Simulation summary

[derived from G0W0 from r²SCAN (with r²SCAN's spin-orbit coupling added)] HfGeTe4 (Pmn21): calculated abs(Eg(G0W0+SOC) − 0.95 eV) = 0.09 eV